First-principles data

RPBE//r2SCAN+rVV10 run on surface-fluorinated α-Al2O3(0001), 10.2 F nm⁻², reaction Al* + F* + H(Me2amd)(g) → Al(Me2amd)* + HF(g) (Me2amd = N,N'-dimethylacetamidinate) at a top Al atom (originally bonded to 3 F and 3 O), rebuilt surface structure, A_cell = 1.37 nm² (remark: not checked against measurements; the surface has many rebuilt forms, and lower ones may exist) finished: reaction energy of the ligand's uptake = -0.63 eV
DFT (r2SCAN) run on diamond cubic elemental silicon (Fd-3m), Au–Li complex (Au_{Si}–Li_{i}), N↑ − N↓ equivalent to 1 μB at q = -1 and 0 μB at q = -2 (remark: one charge would lose its carrier to a band; from an extrapolated curve; such barriers missed their lab check, and real ones can be far lower) finished: classical capture barrier from the configuration-coordinate curves (electron capture at charge -1) = 0.18 eV
rev-vdW-DF2//r2SCAN+rVV10 run on NH2/NH-terminated a-Si3N4 (4.3 NH2 nm⁻², 4.3 NH nm⁻²), etch step (*N)3Si(OH) + H2O(g) → (*N)2Si(OH)2 + *NH (H2O breaking the Si-N back bond), Si center, neighbors before reaction O (1.65 Å), N (1.74 Å), N (1.75 Å) and N (1.77 Å), scission of the 1.77 Å bond, 1.16 nm² cell (remark: not checked against measurements; one patch of a glass that a learned potential made; one site of one small amorphous model; the surface is metastable, as it has a lower form) finished: adsorption energy before reaction (negative if bound) = -0.60 eV, reaction energy (from the separated reactants to the product, at the best site found) = -0.64 eV
DFT (r2SCAN) run on (Li, Y)-codoped w-ZnO with Li on 8.33% and Y on 8.33% of cation sites, stress-free, one Zn40Li4Y4O48 SQS, homogeneous ferroelectric reversal along the path through the layered-hexagonal nonpolar reference (remark: not checked against measurements) finished: switching barrier = 70.8 meV per formula unit, energy of the reversed state relative to the start, with the dopants left in place = -4.2 meV per formula unit, spontaneous polarization (half the charge switched along c) = 74.0 μC/cm²
DFT (r2SCAN) run on titanium(III) nitride (Fm-3m), freestanding (100) thin film (t = 1.06 nm), 5-atomic-layer slab, ordered Cl adsorption on the top side at 5.6 × 10¹⁴ atoms/cm², conduction along [011] at 300 K, site-projected within atomic spheres finished: share of the ballistic conductance (on the adsorbed Cl) = 0.4 %, share of the ballistic conductance (layer 1 from the top, Ti/N) = 16.1 %, share of the ballistic conductance (layer 2 from the top, Ti/N) = 19.3 %, share of the ballistic conductance (layer 3 from the top, Ti/N) = 20.6 %, share of the ballistic conductance (layer 4 from the top, Ti/N) = 23.2 %, share of the ballistic conductance (layer 5 from the top, Ti/N) = 20.4 %
rev-vdW-DF2 run on Hf(MeCp)2N adsorbed on Hf/N-terminated HfN(100) (remark: an adsorbate's ring lies on the surface, and has nearly left its metal) finished: shortest bond from adsorbate Hf to surface N = 2.23 Å, shortest bond from adsorbate Hf to surface Hf = 3.01 Å, shortest bond from adsorbate C to surface Hf = 2.40 Å, shortest bond from adsorbate N to surface Hf = 1.99 Å, longest C-C bond length within the adsorbate = 1.51 Å, longest Hf-C bond length within the adsorbate = 2.60 Å
HSE06 ΔSCF on r2SCAN+rVV10 geometries run on OH-terminated m-HfO2(-111) (terminal OH: 2.3 nm⁻², bridging OH: 2.3 nm⁻²), Al atom (bonded to H and 2 C, and to 2 O of the surface) of intact adsorbed AlHMe2, surface concentration Γ = 0.76 nm⁻² (remark: its lab check passed, but had no case like this; its calibration, in a metal, may not carry over; a bond of the surface opens) finished: core-level Al 2p3/2 binding energy (from the vacuum level of the adsorbate-free surface, calibrated to one measured line) = 78.13 eV
DFT (r2SCAN) run on a-InGaZnO (In:Ga:Zn = 2:1:2), O atom (bonded to 2 In and 2 Zn; to 2 In and 1 Zn without the defect; 3.06 Å from the defect) at an O vacancy holding one H (charge +1; as H on metal; the missing O was bonded to 1 In, 1 Ga and 1 Zn; nearest metals Ga at 1.7 Å, In at 2.3 Å, Zn at 2.4 Å, In at 3.3 Å and Zn at 3.3 Å) (remark: not checked against measurements; a learned potential made the glass; without the cell's charged background, about 0.2 eV higher per unit of positive charge; with the core hole its sign may differ) finished: initial-state O 1s binding-energy shift (relative to its element's mean in the defect-free film) = 0.05 eV, initial-state O 1s binding-energy shift (relative to the same atom without the defect) = 0.69 eV
ωB97X-D3(BJ) run on gaseous PtH(CH3)2F finished: dipole moment = 3.85 D
ωB97M-V/SMD//B3LYP-D4 run on intermediate in the aqueous oxidation of the Si-H bond of Si(OH)3-H by H2SO5, 3 further explicit waters, etchant at 1 mol/L, its parts already together, multistep oxidation; at this point: adduct finished: Si-H Wiberg bond order (bond to the leaving group) = 0.80, intrinsic atomic orbital charge on the central Si = 1.64 e, intrinsic atomic orbital charge on the leaving H = -0.23 e
rev-vdW-DF2 run on AlCl3 adsorbed on Al/Ru-terminated RuAl(110) finished: shortest bond from adsorbate Al to surface Ru = 2.61 Å, shortest bond from adsorbate Al to surface Al = 2.69 Å, shortest bond from adsorbate Cl to surface Ru = 2.62 Å, longest Al-Cl bond length within the adsorbate = 2.20 Å
hybrid DFT (HSE06) run on near-interface V_Al, Si3N4 on the polar faces of Al0.25Ga0.75N, 3.9 Å into the Al0.25Ga0.75N from interface 2, the N face, (000-1), of Al0.25Ga0.75N against Si3N4, at a site bonded to 4 N, Fermi level at the VBM of Al0.25Ga0.75N, against fcc Al (remark: one site in one model; the defect moves or rebonds away from this site; not converged with the cell's size; a hybrid's energy for a metal is a doubtful reference; not checked against measurements) finished: formation energy (charge -3) = 15.51 eV